Calculated properties

compound, space group, system, theory, remark, result
amorphous In-Ga-Zn oxide (In:Ga:Zn = 1:4:1), -, "O atom (bonded to 1 In and 2 Ga; 3.73 Å from the defect) at interstitial H (charge +1; as a hydroxyl; nearest metals Ga at 2.4 Å, Zn at 2.5 Å, In at 2.6 Å, In at 2.8 Å and Zn at 3.4 Å)", DFT (r2SCAN), such values missed their lab check; a learned potential made the glass, ¹⁷O quadrupole coupling constant (C_Q) 4.23 MHz; electric-field-gradient (EFG) asymmetry η 0.53
a-In–Ga–Zn–O with cation ratio In:Ga:Zn = 1:1:2, -, "O atom (bonded to 1 In, 1 Ga and 2 Zn; 3.47 Å from the defect) at an O vacancy (charge +2; the missing O was bonded to 1 Ga and 2 Zn; nearest metals Zn at 2.4 Å, Zn at 2.5 Å, Ga at 3.0 Å, Zn at 3.1 Å and Ga at 3.3 Å)", LAK on r2SCAN geometries, such values missed their lab check; a learned potential made the glass, ¹⁷O quadrupole coupling constant (C_Q) -2.36 MHz
gaseous HfCl3(OtBu), -, name: (tert-butoxo)trichlorohafnium, binary-encounter-Bethe (BEB) theory on G0W0 levels//ωB97X-D3(BJ), not checked against measurements, 100 eV total electron ionisation (EI) cross-section 26.0 Å²; 200 eV total electron ionisation (EI) cross-section 20.5 Å²; 500 eV total electron ionisation (EI) cross-section 12.0 Å²; 1000 eV total electron ionisation (EI) cross-section 7.24 Å²
GaN(10-10) with 1 ML NH2 atop surface Ga and 1 ML H atop surface N (one per site), -, "band of the bend of NH bonded to three Ga (the lower in wavenumber of 2 such; one mode per cell) at the reacting site before the step N-H* + SiMe3(NMe2) → N-SiMe3* + HNMe2, 1.0 nm² cell", DFT-PBEsol, "not checked against measurements; rough, from few k-points", in-plane IR intensity per cell (x + y) 260 km/mol
non-crystalline In-Zn oxide of metal composition In:Zn = 5:1, -, "In atom (neighbours O at 2.09, 2.13, 2.18, 2.18 and 2.18 Å; H at 1.87 Å; nearest metal In at 3.13 Å; 1.87 Å from the defect) at an O vacancy with one H 3.7 Å away (charge -1; as H on metal; the missing O was bonded to 3 In; the metals nearest to the vacant site are In at 1.9 Å, In at 2.0 Å, In at 2.4 Å, In at 2.7 Å and Zn at 4.0 Å)", HSE06 on r2SCAN geometries, "such values missed their lab check, which had only other elements; a learned potential made the glass; the structure isn't a minimum in HSE06; it may ionize in a larger cell; metals trap two of the electrons, and in HSE06 such forms are almost never as stable as charge +1", ¹¹⁵In NMR quadrupolar coupling parameter C_Q 160 MHz; electric-field-gradient (EFG) asymmetry η 0.80
gaseous SbCl3(thf), -, name: trichloro(tetrahydrofuran)antimony, ωB97M-V//ωB97X-D3(BJ), -, contribution of antimony 5p atomic orbitals to the molecular orbital holding the excess electron in the dissociated anion 75 %; contribution of chlorine 3p atomic orbitals to the molecular orbital holding the excess electron in the dissociated anion 21 %; ⟨r²⟩^(1/2) of the extra electron's orbital in the dissociated anion 2.0 Å
rutile TiO2, "P42/mnm, tetragonal", "vacancy–Ga complex (V(O)–Ga(Ti)), charge +2, spin 1/2, about C1 symmetry, nucleus: O with 3 Ti at 1.90 to 2.01 Å, 2.77 Å from the atom with the most spin, mean of 2 alike", PBEsol on HSE06 geometries, -, "isotropic hyperfine interaction with the oxygen-17 nucleus -3.48 MHz; axial component of the ¹⁷O hyperfine tensor, (A∥ − A_iso)/2 -5.28 MHz; ¹⁷O quadrupolar coupling constant CQ 0.97 MHz; net unpaired spin inside the atomic Voronoi polyhedron 0.033 electrons"
the reaction MoCp2Cl2(g) + 2 chd(g) → Mo(s) + 2 C6H6(g) + 2 CpH(g) + 2 HCl(g), -, "chd: 1,3-cyclohexadiene", RPBE//rev-vdW-DF2, "this method missed its lab check, putting depositions too far uphill", "ΔE_rxn (electronic) -0.08 eV; ΔrG at 200 °C, pi = 1 bar for every gas -2.53 eV; ΔrG at 300 °C, pi = 1 bar for every gas -2.97 eV; ΔrG at 400 °C, pi = 1 bar for every gas -3.41 eV"
the reaction CCHCHCHCC* → CCHCHCHC* + C* on Rh(100), -, -, rev-vdW-DF2, not checked against measurements, ΔE_rxn (species adsorbed separately) -0.59 eV
HF* → F* + H* step on Al-terminated Al3Ti(110) carrying a preadsorbed fluorine density of 15.0 per nm², -, 1.4 nm² cell, rev-vdW-DF2, "this method missed its lab check on clean surfaces' barriers; the surface itself rearranges; the layer rearranges into a higher form than its reference, and a lower one may exist; an adsorbed state may be short-lived; the layer has a lower arrangement that the search missed; the barrier may be too high, as the path starts above the reactants' lowest state; counts from the reactant's rearranged layer; the top may be too high, as its layer is in a higher form than the reactant's; may include a further rebuilding of the surface; a lower path, on which other bonds change too, may exist; the saddle is mainly another motion than the bond's breaking", transition-state energy relative to the separately adsorbed products 3.23 eV
non-crystalline In-Zn oxide of metal composition In:Zn = 1:1, -, "Zn atom (bonded to 5 O; to 4 O without the defect; 2.51 Å from the defect) at interstitial H (charge -1; as a hydroxyl; nearest metals Zn at 2.5 Å, Zn at 2.5 Å, In at 2.6 Å, In at 2.9 Å and In at 3.1 Å)", DFT (r2SCAN), "not checked against measurements; a learned potential made the glass; it may ionize in a larger cell; metals trap two of the electrons, and in HSE06 such forms are almost never as stable as charge +1; includes a lasting rearrangement of the glass; without the cell's charged background, about 0.2 eV higher per unit of positive charge; with the core hole its sign may differ", "Zn 1s binding energy shift in the initial-state approximation, relative to the Zn mean in the pristine film 0.08 eV; change in the atom's initial-state Zn 1s binding energy on introducing the defect 0.04 eV"
hexagonal La2O3, -, "C-for-O substitution (C(O)), net spin 2 μB at charge +2 and 1 μB at charge +1", hybrid DFT (HSE06), one charge is never the lowest (negative U); such energies were too low in their lab check, "photon energy of vertical emission on electron capture at charge +2, if radiative 1.20 eV; vertical optical ionization energy, electron to the conduction band, initial charge state +1 3.27 eV"
non-crystalline Ga-Zn oxide of metal composition Ga:Zn = 2:1, -, "O atom (bonded to 1 Ga and 2 Zn at 1.81 to 1.93 Å), defect-free, quenched sample 6", LAK on r2SCAN geometries, such values missed their lab check; a learned potential made the glass, ¹⁷O quadrupole coupling constant (C_Q) 4.77 MHz
an extra Zn atom in amorphous Si2N2O, -, "charge 0, mean over cells' lowest sites", HSE06 on r2SCAN geometries, not checked against measurements; a learned potential made the glass; the guest binds to a flaw of the glass in some cells; the glass settled further in some cells, solution energy referenced to the isolated Zn atom -0.34 eV
baddeleyite-type HfO2, -, "Nb–La complex (Nb(Hf)–La(Hf)), charge -1, spin 1/2, about C1 symmetry, nucleus: La with 7 O at 2.25 to 2.44 Å, part of the defect, 3.34 Å from the atom with the most spin", PBEsol on HSE06 geometries, -, net unpaired spin inside the atomic Voronoi polyhedron 0.003 electrons
baddeleyite (ZrO2), -, "Si–Nb complex (Si(Zr)–Nb(Zr)), charge -1, spin 1, about C1 symmetry, nucleus: O with 3 Zr at 2.13 to 2.25 Å and 1 Nb at 2.21 Å, 2.21 Å from the atom with the most spin", hybrid DFT (HSE06), -, p contribution to the site's PAW-sphere spin magnetisation 0.007 electrons